When a sheet of In7GaSe8 [R3m] (2 layers) is calculated with r2SCAN+D3(BJ) (remark: doubtful), the electron affinity is 4.45 eV.
When a P atom occupying an As lattice site in a sheet of InAsS3 (1 in 4) is calculated with HSEsol, the electron affinity is 4.68 eV.
When the (11-20) facet of rubidium hydrosulfide (RbHS) [No. 160] (12.9 Å film) is calculated with HSE06 hybrid DFT, the electron affinity is 1.39 eV.
We ran r2SCAN+rVV10 on AgZnAsO4(100) [No. 82] (7.5 Å film) and found that its electron affinity is 5.25 eV.
When Ca2GeP2(100) [No. 36] (3.8 Å film) is calculated with HSE06 hybrid DFT, the electron affinity is 1.72 eV.
We ran HSE06 hybrid DFT on CuAlSTe(010) [No. 9] (11.9 Å film) and found that its electron affinity is 3.76 eV.
We ran DFT (PBEsol) on RbLiBr2(100) [No. 71] (6.4 Å film) and found that its electron affinity is 1.98 eV.
We ran DFT (PBEsol) on the (010) facet of gallium tantalate (GaTaO4) [No. 30] (11.6 Å film) and found that its electron affinity is 4.68 eV.
When Mg3S2Se(100) [No. 71] (5.6 Å film) is calculated with HSE12s, the electron affinity is 3.83 eV.
We ran r2SCAN meta-GGA on the (11-20) surface of BaRu2O6 [P-31m] (5.3 Å film) and found that its electron affinity is 4.72 eV.
When Be2Zn3SSe4(100) [No. 119] (3.8 Å film) is calculated with HSE06 hybrid DFT, the electron affinity is 2.58 eV.
When the (100) surface of Sn2HgS3 [I4/mmm] (8.1 Å film) is calculated with DFT (PBEsol), the electron affinity is 3.73 eV.
When NaRhS2(11-20) [No. 164] (9.0 Å film) is calculated with DFT (PBEsol), the electron affinity is 4.38 eV.
We ran HSE06 hybrid DFT on AgCd2AlS4(100) [No. 121] (11.5 Å film) and found that its electron affinity is 4.72 eV.
We ran r2SCAN meta-GGA on Ca2MgO3(11-20) [No. 164] (4.9 Å film) and found that its electron affinity is 1.66 eV.
When a thin film exposing the (110) face of Cs2NaTiCl6 (about 11 Å thick) is calculated with HSE06 hybrid DFT (remark: doubtful), the electron affinity is 3.74 eV.